- L12 Ni3Sn: r²SCAN real part of the dielectric constant at a wavelength of 633 nm -15, dielectric loss factor ε″ at 633 nm wavelength 19
- NbFe4Al (No. 216): r²SCAN imaginary part of the dielectric constant due to interband transitions at 3 eV 17, imaginary part of the dielectric constant due to interband transitions at 5 eV 9.4
- HfTiBiP (No. 164): r²SCAN average interband ε₂ between 800 and 2500 nm 36
- Mg6Pt2Au (No. 71): r²SCAN plasma frequency ωp 6.15 eV, square root of the mean-square Fermi velocity 10.0 ×10⁵ m/s, λ × ρ0 13.9 ×10⁻¹⁶ Ω m², minimum plasma frequency 6.09 eV, maximum plasma energy ħω_p 6.25 eV, resistivity × MFP along the best axis 13.3 ×10⁻¹⁶ Ω m²
- Rb3CeHo2S6 (No. 12): HSE (remark: 4f levels left out) calculated band gap 2.94 eV
- Sc4Pt2Ag3 (No. 164): r²SCAN plasma frequency ωp 3.31 eV, square root of the mean-square Fermi velocity 3.52 ×10⁵ m/s, λ × ρ0 17.7 ×10⁻¹⁶ Ω m², minimum plasma frequency 2.50 eV, maximum plasma energy ħω_p 3.65 eV, resistivity × MFP along the best axis 14.7 ×10⁻¹⁶ Ω m²
- Mg3B7O13F (No. 161): r²SCAN formation energy per atom -2.80 eV per atom
- Au4In3Sn (No. 139): r²SCAN Au 5d orbital occupancy per atom 9.6, Au 5d-band center vs. EF (occupied states) -4.76 eV, In 5s orbital occupancy per atom 1.5, In 5s-band center vs. EF (occupied states) -5.10 eV, In 5p orbital occupancy per atom 1.8, In 5p-band center vs. EF (occupied states) -3.76 eV
- Ca2ZnAsP (No. 36): r²SCAN mean Bader charge on calcium atoms 1.43 e, mean Bader charge on zinc atoms 0.40 e, mean Bader charge on arsenic atoms -1.64 e, mean Bader charge on phosphorus atoms -1.62 e
- CaSn4 (Cmcm): r²SCAN elastic stiffness C11 73.5 GPa, elastic stiffness C12 47.5 GPa, elastic stiffness C13 36.4 GPa, elastic stiffness C22 66.2 GPa, elastic stiffness C23 28.6 GPa, elastic stiffness C33 65.1 GPa
- Na2AgUCl8 (P2/m): HSE calculated band gap 1.72 eV
- WRh3Pt (No. 2): r²SCAN W 5d partial density of states at the Fermi level per eV per W atom 0.77, Rh 4d partial density of states at the Fermi level per eV per Rh atom 1.01, Pt 5d partial density of states at the Fermi level per eV per Pt atom 0.63
- Ta5Cu4Ge4 (I4/m): r²SCAN shear modulus of elasticity 92.7 GPa, Young's modulus 240 GPa, negative ratio of transverse to axial strain 0.30, mass per unit volume 12.5 g/cc, bulk modulus (K) 195 GPa, universal elastic anisotropy index 0.25
- YPtSn2 (No. 63): r²SCAN real part of the dielectric constant at a wavelength of 633 nm 2.2, dielectric loss factor ε″ at 633 nm wavelength 18
- K4Ni3O6 (P1): r2SCAN+U shifted to the HSE06 gap static refractive index n(0) 1.94, high-frequency dielectric constant ε∞ 3.78, n(589 nm) 2.23, birefringence in the long-wavelength limit 0.495, Δn(589 nm) 1.020, direct optical absorption onset E_onset at 1 μm⁻¹ 2.15 eV
- Mg2FeO4 (No. 227): r2SCAN+U net magnetization 0.57 μ_B/atom
- La3NiInS7 (No. 173): r²SCAN maximum spin moment within an atomic sphere 1.41 μ_B, average spin splitting within 1 eV below the valence band maximum 0.015 eV, average spin splitting in the lowest 1 eV of unoccupied states 0.006 eV, E(best non-AM order) − E(best AM order) 0.0 meV per magnetic atom
- RbHgF2 (No. 6): r²SCAN convex hull distance ΔE_hull 56 meV/atom, cohesive energy 2.80 eV per atom, mass per unit volume 5.81 g/cc, formation energy with SOC -2.054 eV per atom
- La2YSnO (No. 123): r²SCAN optical reflectivity R at 450 nm 44 %, optical reflectivity R at 550 nm 44 %, optical reflectivity R at 633 nm 42 %, optical reflectivity R at 650 nm 43 %
- AgAsO2 (No. 5): r²SCAN elastic stiffness C44 19.9 GPa, elastic stiffness C55 14.9 GPa, elastic stiffness C66 19.1 GPa, elastic stiffness C15 13.8 GPa, elastic stiffness C25 2.6 GPa, elastic stiffness C35 0.1 GPa
- CrMn2Fe5 (I4/mmm): r²SCAN formation energy per atom 0.16 eV per atom
- Sr2Pd4AlSn3 (No. 115): r²SCAN magnitude of e²qQ/h at the Al site 1.97 MHz, max. NQR freq. (Al) 0.591 MHz
- GeSCl (No. 8): r2SCAN+rVV10 shifted to the HSE06 gap calculated absorption threshold measured from the band-gap energy 0.26 eV, direct optical absorption onset E_onset at 10 μm⁻¹ 3.81 eV, optical absorption coefficient for vertical transitions at a wavelength of 589 nm 0.00 per μm, theoretical maximum power conversion efficiency of a 0.5 μm thick solar cell from direct absorption 8.0 %
- CeRhSi (No. 62): HSE calculated minimum direct band gap 0.36 eV
- Cu2O(SeO3)2 (No. 32): r2SCAN+rVV10 ratio of bulk to shear moduli (K/G) 1.59, compressional wave velocity 4.16 km/s, shear sound velocity 2.43 km/s, mean sound speed 2.70 km/s, θ_Debye 349 K, κph,min 0.95 W/(m K)
- FeNiRh (No. 44): r²SCAN imaginary part of the dielectric constant due to interband transitions at 3 eV 19, imaginary part of the dielectric constant due to interband transitions at 5 eV 6.1
- Mg2AuGa3 (Pmm2): r²SCAN volume per atom 18.3 A^3/atom
- Rb2LiNbSe4 (No. 70): r2SCAN+rVV10 formation energy per atom -1.27 eV per atom
- CaYNi2Al4 (No. 38): r²SCAN imaginary part of the dielectric constant due to interband transitions at 3 eV 12, imaginary part of the dielectric constant due to interband transitions at 5 eV 7.2
- Mg2IrIn (P63/mmc): r²SCAN average atomic basin volume of magnesium from Bader analysis 6.7 Å^3, average atomic basin volume of iridium from Bader analysis 39.4 Å^3, average atomic basin volume of indium from Bader analysis 23.9 Å^3
- Ni3S2 (No. 113): r²SCAN net magnetization 0.051 T, P(EF) -8 %
- K2GaSb2 (No. 62): r2SCAN + SOC spin splitting of the valence band 0.00 meV, VB spin-splitting coefficient α 0.00 eV Å, SOC-induced conduction-band spin splitting 0.00 meV, conduction band spin splitting parameter αc 0.00 eV Å